Simulation summary

| Compound | Case | Method | Remark | Electron barrier change ΔΦn upon polarization switching (away from the electrode minus toward it) [eV] |
|---|---|---|---|---|
| MFM capacitor of tetragonal (P4mm) PbZr0.5Ti0.5O3 (001) with its Ni-terminated NiAl(001) top and bottom electrodes shorted | 16 cation planes thick, ending in (Zr,Ti)O2 below and PbO above, ordered alloy, CsCl-type NiAl strained to fit the film, abrupt single-domain model, at the top electrode | PBEsol with a finer k-mesh on r²SCAN+rVV10 geometries | the same calculation in r2SCAN+rVV10 missed its lab check; carriers spilled into the film in r2SCAN+rVV10, so barriers and fields reflect a pinned band edge, not the interface; includes any change in the interface's bonding | 0.88 |
| shorted capacitor of polar (Pca21) Hf0.5Zr0.5O2 (001) on Ti-ended TiN(111) and under Al(111) | 8 cation planes thick, ordered alloy, rock-salt TiN and fcc Al strained to fit the film, abrupt single-domain model, polarization counted from cubic fluorite, at the top electrode | RPBE on r²SCAN+rVV10 geometries | the same calculation in r2SCAN+rVV10 missed its lab check; the top electrode is strained by up to 6.9%; an electrode reconstructed; includes any change in the interface's bonding | -0.43 |